compound, space group, case, method, remark, result
orthorhombic tantalum(V) nitride, -, "bromine-on-nitrogen substitution (Br(N)), occupying 8f with 3 Ta neighbours at an average 2.01 Å", r2SCAN with HSE06 band edges + a hydrogenic model with r2SCAN's band mass, -, (+2/+1) thermodynamic transition level above the valence band edge 2.26 eV; (+2/+1) thermodynamic transition level below the conduction band edge 0.01 eV; (+1/0) thermodynamic transition level above the valence band edge 2.27 eV; (+1/0) thermodynamic transition level below the conduction band edge 0.00 eV
cubic magnesium oxide (MgO), Fm-3m, "defect pair of interstitial hydrogen and interstitial hydrogen (H(i)–H(i)), ground-state configuration in each charge state", HSEsol, the pair may not be bound; not checked against measurements, "(0/-2) thermodynamic transition level above the valence band edge 6.17 eV; dε(0/-2)/dP, referenced to the VBM 32 meV/GPa; shift per unit pressure of the (0/-2) trap depth measured from the conduction band edge, EC − ET 31 meV/GPa"